First-principles data

Formula, Space group, System, Functional, Remark, Result, experiment
PtAl4Si, P4/mmm, "neutral Pt vacancy, 24-atom cell", LDA, -, density of electronic states g(E) within roughly 0.4 eV on either side of the Fermi level 0.361 states/eV per atom, -
TlHgCl3, Pnma, "(010) surface, 8.6 Å film", MS1, doubtful: it includes the strain energy of another functional's geometry, surface energy per unit area 0.06 J/m2, -
HfPdCu(110) slab, #107, 11.9 Å film, r2SCAN, -, average nearest-neighbor distance 2.692 Å; geometric slab thickness excluding atomic radii 9.568 Å; shortest interatomic distance 2.634 Å, -
SrMg2PtSi, I4mm, -, PET-OMat-S (machine-learned potential), -, average volume per atom 22.5 Å³/atom, -
Cs3H2F, #71, -, BLYP, -, bulk modulus K 12 GPa, -
La2RuPt3P4, #115, "neutral La vacancy defect, 30-atom cell", OFR2, -, density of electronic states g(E) within roughly 0.4 eV on either side of the Fermi level 0.544 states/eV per atom, -
cesium hexachloroniobate(V), #166, "substitutional Ta on the Nb site, 1 in 4", r2SCAN, -, energy of substitution -0.56 eV, -
ScInZnSe3(110) slab, #63, 7.5 Å film, optPBE-vdW, -, calculated electronic band gap 1.88 eV, -
Sr2Pd, I4/mcm, "(100) surface, 11.1 Å film", r²SCAN+D3(BJ)-ATM, -, surface energy per unit area 0.42 J/m2, -
SnSiGe2, P-3m1, "(10-10) surface, 14.3 Å film, hydrogen-capped", SOGGA, doubtful: the gap is so narrow that the bands may be crossed or inverted, calculated smallest valence-to-conduction band gap at the same k-point 0.128 eV, -
TiMo2SiC4, #156, "neutral interstitial O, 32-atom cell", PBEsol, -, density of electronic states g(E) within roughly 0.4 eV on either side of the Fermi level 0.281 states/eV per atom, -
yttrium hexaboride, #221, "substitutional Er on the Y site, 1 in 4", PBEsol, -, a-axis lattice constant 4.079 Å; average distance from the impurity site to the 24 nearest atoms 2.996 Å; relative change in volume per atom 0.243 %, -
NbPtB, #63, "substitutional Ga on the B site, 1 in 10", PBEsol, -, energy of substitution 2.39 eV, -
ScHf3Te8, C2/m, "sheet, 1 layer", r²SCAN+D3(BJ), -, calculated electronic band gap 0.00 eV, -
Ca6AgGa5, Cmmm, "(100) surface, 7.7 Å film", r2SCAN, "doubtful: the cells may differ in a second way, such as a distortion that only some of them made, so their differences needn't come from the stated change", density of electronic states g(E) within roughly 0.2 eV on either side of the Fermi level 0.607 states/eV per atom, -
Rb2AsP2, #69, "neutral As vacancy defect, 30-atom cell", MS1, -, total magnetization of the cell 1.001 μ_B; largest single-site spin moment (m_max) 0.154 μ_B, -
fluorite-type nickel disilicide, -, "substitutional Pb on the Ni site, 1 in 16", LDA, doubtful: it includes the strain energy of another functional's geometry, energy of substitution 6.48 eV, -
V3SiC(001) slab, #62, 11.1 Å film, HSE06, "doubtful: the k-mesh, or the interpolation on it, may be too coarse", vacuum work function 4.19 eV, -
Zr2InGa2, #127, "neutral antisite In on the Ga sublattice, 30-atom cell", HSE06, -, density of electronic states g(E) within roughly 0.4 eV on either side of the Fermi level 0.356 states/eV per atom, -
Ta3W2Fe, P4/mmm, "neutral Fe-on-Ta antisite (8-fold site), 24-atom cell, from the pure elements", vdW-DF-cx, doubtful: it includes the strain energy of another functional's geometry, ΔEf 1.56 eV, -
Cs2SbSnH, P-1, "neutral Cu interstitial, 30-atom cell", LDA, -, calculated E_gap (HOMO-LUMO) 0.046 eV, -
Co2AgSb4, #12, -, HSE06, -, average volume per atom 19.9 Å³/atom, -
Hf3S3Se2Te, R3, "sheet, 1 layer", HSEsol, -, calculated smallest valence-to-conduction band gap at the same k-point 2.011 eV, -
Hf2S, P63/mmc, "Cu substituting for Hf, 1 in 16", r²SCAN+SOC, -, density of electronic states g(E) within roughly 0.4 eV on either side of the Fermi level 0.347 states/eV per atom, -
BaSrGe3, #63, -, SG4, -, density of electronic states g(E) within roughly 0.2 eV on either side of the Fermi level 0.526 states/eV per atom, -
MoCr, Cmmm, "(010) surface, 12.8 Å film", PBEsol, -, vacuum work function 4.65 eV, -
FePtCu, #44, "neutral Cu vacancy defect, 27-atom cell, from the pure elements", r²SCAN+rVV10, doubtful: it includes the strain energy of another functional's geometry, ΔEf 1.32 eV, -
NaBH3(010) slab, #2, 12.7 Å film, LDA, doubtful: it includes the strain energy of another functional's geometry, surface energy per unit area 0.36 J/m2, -
Cu2CdSiS2Se2(110) slab, #42, 11.1 Å film, r2SCAN, -, ionisation energy 5.61 eV, -
CaIn2SnO6, R3, "neutral Ca interstitial, 30-atom cell, from the pure elements", PET-MAD-S 1.6 (machine-learned potential), -, ΔEf 0.59 eV, -
beta-arsenic telluride, #166, "substitutional Br on the Te site (6-fold site), 1 in 21", v2-sregTM, -, calculated largest eigenvalue gap in the neighborhood of the Fermi level 0.294 eV; calculated E_gap (HOMO-LUMO) 0.000 eV, "undoped As2Te3 (monoclinic, C2/m): band gap 1.0 eV (0 K)"
FeB-type TiSi, Pnma, "(110) surface, 9.5 Å film", LDA, doubtful: it includes the strain energy of another functional's geometry, surface energy per unit area 2.18 J/m2, -